Computed values

Compound & Space group & Case & Theory & Remark & Result \\
\hline
($\bar{1}$11)-oriented monoclinic ZrO$_{2}$ after surface hydroxylation (4.5 × 10¹⁴ OH/cm² in bridging sites) & - & surface Zr atom (bonded to 6 O, and to N of the adsorbate; 1.5 Å below the adsorbate-free surface's top heavy atom) beside intact adsorbed NMe3, adsorbate coverage of 0.75 per nm² & PBEsol ΔSCF on r2SCAN+rVV10 geometries & its lab check passed, but had no case like this; less sure for a transition metal in a compound & core-level Zr 3d5/2 binding-energy shift (relative to the substrate's own line) -0.19 eV \\
amorphous SiO$_{2}$ capped with amorphous Al$_{2}$O$_{3}$ & - & Al atom (bonded to 3 O at 1.80 Å; 1.8 Å from the defect's centre; 2.2 Å into the amorphous Al2O3 from the interface) at an O vacancy (charge +1; spin moment 1 μB; 2.6 Å into the amorphous Al2O3 from the interface) in a stack & HSE06 & one small model of the interface & intrinsic-atomic-orbital (IAO) charge of Al (ground state) 0.97 e \\
In substituted at the Ru position in non-crystalline Ru$_{50}$Zr$_{50}$ & - & unweighted average over sites & RPBE on r2SCAN geometries & not checked against measurements; a learned potential made the glass; sites were chosen for an easy hop of the host's atom & barrier to hop into a neighbouring Ru vacancy 0.73 eV \\
ZrSiO4 & I41/amd & interstitial H, charge +1, C1 symmetry & r²SCAN & - & bond length H-O (at the defect) 0.996 Å; distance H···O (to the nearest acceptor that the defect's H faces) 1.883 Å; net spin moment 0 μB \\
BAs (F-43m) at 6.25% Zn occupancy of the B site (2.3×10²¹ Zn atoms per cm³) & - & periodically doped with neutral impurities, r2SCAN cell parameters from before doping, excluding SOC & TASK on r2SCAN geometries & the same calculation in HSE06 missed its lab check & optical effective mass (undoped host with as many holes in rigid bands) 0.342 m_e; unscreened plasma energy (undoped host with as many holes in rigid bands) 3.03 eV \\
gaseous FeOF2 & - & name: difluorooxoiron & binary-encounter-Bethe (BEB) theory on G0W0 levels//ωB97X-D3(BJ) & not checked against measurements & total electron-impact ionization cross section at 15 eV 0.167 Å²; total electron-impact ionization cross section at 20 eV 1.33 Å²; total electron-impact ionization cross section at 30 eV 3.38 Å²; total electron-impact ionization cross section at 50 eV 5.61 Å²; total electron-impact ionization cross section at 70 eV 6.56 Å²; total electron-impact ionization cross section at 100 eV 7.07 Å² \\
reaction Rh(C2H4)2(acac)* → Rh(C2H4)(acac)* + C2H4* on Rh(111) precovered with 10.2 H per nm² & - & 1.57 nm² cell, acac: acetylacetonate & rev-vdW-DF2 & this method missed its lab check on clean surfaces' barriers; DFT didn't follow the whole path; the clean surface's value is doubtful; it binds differently on the clean surface & energy of the transition state less that on the clean surface, both relative to the gas 0.51 eV \\
wurtzite InN & P63mc & B on In's site, charge +1, 1 unpaired electron, B relaxed off the site, no free-carrier scattering, 1e20 defects/cm³ & PBEsol (partly with r2SCAN force constants) + T-matrix and Boltzmann transport & the same calculation in r2SCAN missed its lab check on dopants that give free carriers; leaves out scattering by the defect's spin or reorientation; from a small supercell, whose images affect the defect strongly; the host's gap nearly or wholly closes in this functional; sensitive to a small gap between the defect's levels & mean phonon-defect scattering rate from the mass change alone (0.5 THz) 0.017 ns⁻¹; mean phonon-defect scattering rate from the mass change alone (1 THz) 0.25 ns⁻¹; mean phonon-defect scattering rate from the mass change alone (1.5 THz) 1.1 ns⁻¹; mean phonon-defect scattering rate from the mass change alone (2 THz) 3.2 ns⁻¹; mean phonon-defect scattering rate from the mass change alone (3 THz) 23 ns⁻¹; mean phonon-defect scattering rate from the mass change alone (4 THz) 54 ns⁻¹ \\
low-density a-InGaZnO$_{4}$ model with ρ = 5.53 g·cm⁻³ & - & O atom (neighbours Zn at 1.87 Å (which has 4 O), In at 2.03 Å (4 O), In at 2.08 Å (5 O)), defect-free, melt-quenched sample 6, broadened by 1 eV, energy scale aligned to the experimental peak of ZnO & r2SCAN with a full core hole & such values missed their lab check; a learned potential made the glass & onset of the O K-edge absorption (where the cross-section reaches 0.25 Mb) 531.47 eV; centroid of the O K-edge absorption (over 528 to 548 eV) 538.48 eV; peak energy of the O K-edge absorption (1st of 4 peaks) 533.4 eV; peak energy of the O K-edge absorption (2nd of 4 peaks) 537.7 eV; peak energy of the O K-edge absorption (3rd of 4 peaks) 541.1 eV; peak energy of the O K-edge absorption (4th of 4 peaks) 543.9 eV \\
adsorbed Ni monomer on Cu(100) stretched biaxially by 3% & - & - & transition-state theory on PBEsol with r2SCAN+rVV10's prefactor & not checked against measurements; the prefactor is assumed, and may be tenfold off & rate per path of exchange with a surface atom (25 °C) 130000 s⁻¹; rate per path of exchange with a surface atom (100 °C) 4.3e+06 s⁻¹; rate per path of exchange with a surface atom (250 °C) 2.3e+08 s⁻¹; rate per path of exchange with a surface atom (400 °C) 2.1e+09 s⁻¹ \\
non-passivated (11$\bar{2}$0) surface of 4H-SiC & - & Cl atom (in C2H6ClSi; bonded to Si, and to Si of the surface) of reacted SiMe3Cl (split into C2H6ClSi (on C and Si) and CH3 (on Si)), adsorbate coverage of 0.93 per nm² & r2SCAN on r2SCAN+rVV10 geometries & other products may be lower & Bader charge of Cl (ground state) -0.78 e; Bader charge of Cl (with the core hole, counting its charge) -0.08 e; adsorbate's gain of Bader electrons with the core hole (which overstates the charge transfer) 0.24 \\
clean InP(110) & - & Cl atom (in Cl3Si; bonded to Si; Cl-Si 2.03 Å; one of 4 alike) of the adsorbed product of the step Si2Cl6 → SiCl3* + SiCl3* (SiCl3 = trichlorosilyl), adsorbate coverage of 0.68 per nm² & r2SCAN ΔSCF on r2SCAN+rVV10 geometries & its lab check passed, but had no case like this; the product may have lower forms & core-level Cl 2p3/2 binding energy (from the vacuum level of the adsorbate-free surface, calibrated to one measured line) 205.11 eV \\
reaction Zr(C2H5)CpCl2* → Zr(C2H4)CpCl2* + H* on Al-terminated D023-ZrAl3(110) & - & - & harmonic transition-state theory on optB88-vdW//rev-vdW-DF2 & the same calculation in rev-vdW-DF2 missed its lab check on barriers; a bond is so stretched that an adsorbate may be little more than its pieces; the barrier may be too low, as DFT didn't follow the whole path; the barrier may be far too high, as the path may not begin at the reactant's lowest pose & log10 of the forward rate constant in s⁻¹ (200 °C) 4.4; log10 of the forward rate constant in s⁻¹ (300 °C) 5.9; log10 of the forward rate constant in s⁻¹ (400 °C) 7.0 \\
tungsten & Im$\bar{3}$m & ordered alloy with V substituting for 1 of 16 W atoms, W$_{15}$V (Pm-3m), neutral cell, [100] uniaxial tension with lateral and shear stresses relaxed & r²SCAN & - & strain energy (at 1% tensile strain) 2.2 meV/atom; strain energy (at 2.5% tensile strain) 13.3 meV/atom; strain energy (at 5% tensile strain) 49.0 meV/atom; strain energy (at 7.5% tensile strain) 101.5 meV/atom; strain energy (at 10% tensile strain) 166.0 meV/atom; strain energy (at 12.5% tensile strain) 236.4 meV/atom \\
interstitial H near the interface of amorphous La2O3 on amorphous SiO2 & - & 1.6 Å into the amorphous La2O3 from interface 2, bonded to 1 La + 1 O at charge +1, bonded to 4 La at charge -1 & r²SCAN & one site in one model; shallow levels aren't counted; includes a wider rearrangement of the stack; its depth differs with its charge & stable charge with the Fermi level at the VBM of amorphous La2O3 1 e; stable charge with the Fermi level at the CBM of amorphous La2O3 -1 e \\
tantalum nitride & P$\bar{6}$2m & Ga incorporated on the N sublattice (Ga$_\text{N}$) & r²SCAN & - & Bader charge of Ga -0.92 e; magnetic moment of Ga 0 μB; relaxation volume 14.2 Å³; shortest Ga-Ta distance 2.29 Å; shortest Ga-N distance 2.85 Å \\
wurtzite aluminum nitride & P6$_{3}$mc & interstitial Ni atom (Ni$_\text{i}$), defect charge +1, spin moment 1 μ$_{B}$, 1×10²⁰ defects per cm³, phonon-electron scattering not included & r2SCAN + T-matrix and Boltzmann transport & this method missed its lab check on dopants that give free carriers; the defect's scattering is probably a little low; leaves out scattering by the defect's spin or reorientation & mean phonon-defect scattering rate from the force-constant change alone (2 THz) 2.8 ns⁻¹; mean phonon-defect scattering rate from the force-constant change alone (3 THz) 23 ns⁻¹; mean phonon-defect scattering rate from the force-constant change alone (4 THz) 100 ns⁻¹; mean phonon-defect scattering rate from the force-constant change alone (6 THz) 120 ns⁻¹; mean phonon-defect scattering rate from the force-constant change alone (8 THz) 120 ns⁻¹; mean phonon-defect scattering rate from the force-constant change alone (12 THz) 150 ns⁻¹ \\
a free-standing (211) film of 5 cation layers cut from antipolar orthorhombic (Pbca) HfO2 & - & indexed on a 10.0 × 5.2 × 5.0 Å cell, with 4 × (O replaced by NH) on each face per 89 Å² cell & r2SCAN on r2SCAN+rVV10 geometries & not checked against measurements & surface energy (mean of both faces, relative to the crystal and free NH3 and H2O at 0 K) 2.15 J/m²; energy relative to the bulk monoclinic (P21/c) phase and free NH3 and H2O at 0 K 643.2 meV per cation; energy of the crystal that it was cut from relative to the bulk monoclinic (P21/c) phase 44.1 meV per cation; energy change from the bare film (per O replaced by NH, taking up NH3 and giving off H2O, negative if favorable) 1.074 eV \\
elementary step Al(CH$_{3}$)Cl$_{2}$* → Al(CH$_{3}$)Cl* + Cl* at the Al/Ru-terminated (110) surface of RuAl & - & - & optB88-vdW//rev-vdW-DF2 & this method puts whole depositions too far uphill & reaction energy (each species adsorbed separately) 0.05 eV \\
silicon (001) (clean, 2x1 reconstruction) & - & band of the twist of GeH2 bonded to two Ge (one mode per cell) at the reacting site after the step Ge2H6(g) → Ge2H5* + H* (at the two atoms of one dimer (bare Ge and bare Ge)), simulation cell of 2.4 nm² & PBEsol & not checked against measurements; the product may have lower forms; rough, from few k-points & infrared intensity (per cell, summed over both in-plane directions) 15 km/mol \\
amorphous SiO2 of ordinary density, built by bond switching & - & one NO molecule & r2SCAN on r2SCAN+rVV10 geometries & not checked against measurements; the glass is a bond-switching model; the search can miss sites where the gas takes an electron or reacts & solution energy at the lowest site (from the free gas, negative if bound, median over 5 cells) -0.12 eV \\
pristine (110) facet of Ta & - & ordered monolayer of the amine C12H27N (R-NH2 → RNH2*, R = dodecyl) & rev-vdW-DF2 & not checked against measurements; a small difference, which magnifies errors & reaction energy per added molecule (on going from 3.72 to 4.35 per nm², negative if favourable) -1.4 eV; reaction energy per added molecule (on going from 4.35 to 5.21 per nm², negative if favourable) -1.6 eV \\
MgAl2O4 & Fd-3m & spinel structure, in shear on (111) along [11-2], other stresses relaxed & RPBE & the same calculation in r2SCAN missed its lab check; in r2SCAN an instability sets in before the peak & ideal shear strength (first peak of the true stress) 20.2 GPa \\
c-indium oxide & - & complex formed by N incorporated on the O sublattice and Al incorporated on the In sublattice (N$_\text{O}$–Al$_\text{In}$), charge state +2, total spin 1/2, In site with CN = 6 (avg. In–O 2.19 Å), point group ≈ C1 & r2SCAN on HSE06 geometries & - & net spin on all the Al atoms 0.00 electrons; net spin on all the In atoms 0.02 electrons; net spin on all the N atoms 0.70 electrons; net spin on all the O atoms 0.28 electrons \\
alpha-alumina & - & complex formed by Zr incorporated on the Al sublattice and N incorporated on the O sublattice (Zr$_\text{Al}$–N$_\text{O}$), lowest formation energy configuration for each q & DD-r2SCAN & the supercell may bias an open shell's anisotropy; not checked against measurements & lowest principal value of the elastic dipole (positive if it expands the crystal) (charge +1, Fermi level at the valence band top) 17.7 eV; middle principal value of the elastic dipole (positive if it expands the crystal) (charge +1, Fermi level at the valence band top) 21.7 eV; highest principal value of the elastic dipole (positive if it expands the crystal) (charge +1, Fermi level at the valence band top) 25.3 eV \\
Au & Fm-3m & free-standing 0.71 nm thick (111) film, 3 atomic layers, with 6.8 Cl atoms/nm² adsorbed in an ordered layer on the top face, 300 K, current along [1-21] & r²SCAN & not checked against measurements; the adsorbed atoms are so close that they probably repel and overlap & ballistic conductance per width 7.16 G₀/nm; ballistic conductance per cross-sectional area 0.776 ×10¹⁵ S/m²; ratio to the bulk's ballistic conductance per area 0.897; ratio to the bulk's conductivity (at the same constant relaxation time) 0.677; ratio to the clean film's ballistic conductance (along the same crystal direction) 0.864 \\
gaseous Co(SiCl3)Cl & - & - & r2SCAN-D4//ωB97X-D3(BJ) & a ground state's spin is unsure & energy of the doublet relative to the quartet -15.4 kJ/mol \\
bare (010)-oriented β-Ga$_{2}$O$_{3}$ surface & - & surface Ga atom (bonded to 3 O, and to As of the adsorbate; level with the adsorbate-free surface's top heavy atom; one of 2 alike) beside reacted AsH3 (split into AsH2 (on Ga) and H (on O)), adsorbate coverage of 0.73 per nm² & PBEsol ΔSCF on r2SCAN+rVV10 geometries & its lab check passed, but had no case like this; the surface is metastable, as it has a lower form; its calibration, in a metal, may not carry over; other products may be lower & core-level Ga 2p3/2 binding energy (from the vacuum level of the adsorbate-free surface, calibrated to one measured line) 1122.72 eV \\
HI adsorbed on the I-precovered (6.5 nm⁻²), Si-terminated (112) surface of tetragonal MoSi$_{2}$ & - & A = 1.24 nm² & rev-vdW-DF2 & this method missed its lab check on clean surfaces; the surface itself rearranges; an adsorbed state may be short-lived; the layer has a lower arrangement that the search missed & change in adsorption energy from the clean surface (positive if weaker) 0.05 eV \\
amorphous In-Zn mixed oxide with a molar In-to-Zn ratio of 1:1 & - & O atom (bonded to 4 In; to 3 In without the defect; 3.82 Å from the defect) at interstitial H (charge -1; as a hydroxyl; nearest metals Zn at 2.6 Å, Zn at 2.6 Å, In at 2.7 Å, In at 2.7 Å and Zn at 3.0 Å) & HSE06 on r2SCAN geometries & such values missed their lab check; a learned potential made the glass; it may ionize in a larger cell; metals trap two of the electrons, and in HSE06 such forms are almost never as stable as charge +1; includes a lasting rearrangement of the glass & quadrupole coupling C_Q of ¹⁷O 4.36 MHz \\
zinc-blende gallium phosphide & - & complex formed by Si incorporated on the Ga sublattice and O incorporated on the P sublattice (Si$_\text{Ga}$–O$_\text{P}$), charge -1, spin 1/2, about C1 symmetry, nucleus: Ga with 4 P at 2.37 to 2.39 Å, 7.09 Å from the atom with the most spin & HSE06 & this charge is never the stable one; the isotropic part lacks core polarization & principal ⁶⁹Ga hyperfine value (smallest in size) 216 MHz; principal ⁶⁹Ga hyperfine value (middle in size) 219 MHz; principal ⁶⁹Ga hyperfine value (largest in size) 238 MHz \\
zinc-blende gallium arsenide & - & Cu incorporated on the Ga sublattice (Cu$_\text{Ga}$), total magnetic moment 1 μB for q = -1 and 0 μB for q = -2 & HSE06 & such values missed their lab check & relaxation energy (charge -1, from the geometry of charge -2) 0.09 eV; Huang Rhys factor (charge -1, from the geometry of charge -2) 6.3; effective phonon energy (charge -1, along the -1/-2 configuration coordinate) 13 meV; relaxation energy (charge -2, from the geometry of charge -1) 0.10 eV; Huang Rhys factor (charge -2, from the geometry of charge -1) 6.7; effective phonon energy (charge -2, along the -1/-2 configuration coordinate) 14 meV \\